Simulation summary

Na3Cr3SiSe8 (R-3m) by r2SCAN shifted to the HSE06 gap -> refractive index at 589 nm (across c) 3.66, refractive index at 589 nm (along c) 2.90
Cs3Pb2Br7 (I4/mmm) by r2SCAN shifted to the HSE06 gap + SOC -> refractive index at 589 nm (across c) 2.23, refractive index at 589 nm (along c) 2.12
CsSn2VF8 (P-1) by r2SCAN+U shifted to the HSE06 gap -> refractive index at 589 nm (at 39° from a) 1.61, refractive index at 589 nm (at 41° from b) 1.68, refractive index at 589 nm (nearly perpendicular to the ab plane) 1.69
LaInBr4 (R-3m) by r2SCAN+rVV10 shifted to the HSE06 gap -> refractive index at 589 nm (across c) 2.12, refractive index at 589 nm (along c) 2.22
C8H12N6O4 (P21/c) by r2SCAN+rVV10 shifted to the HSE06 gap -> refractive index at 589 nm (at 16° from c) 1.47, refractive index at 589 nm (at 36° from a) 1.71, refractive index at 589 nm (along b) 1.71
BaB12H12 (P31c) by r2SCAN shifted to the HSE06 gap -> refractive index at 589 nm (across c) 1.79, refractive index at 589 nm (along c) 1.80
C20H14CuN10O14S4 (P-1) by r2SCAN+rVV10 shifted to the HSE06 gap -> refractive index at 589 nm (at 52° from a) 1.76, refractive index at 589 nm (at 13° from b) 2.07, refractive index at 589 nm (at 41° from c) 2.11
PbPtH2F8 (C2/m) by r2SCAN+rVV10 shifted to the HSE06 gap -> refractive index at 589 nm (along b) 1.64, refractive index at 589 nm (along a) 1.66, refractive index at 589 nm (perpendicular to the ab plane) 1.76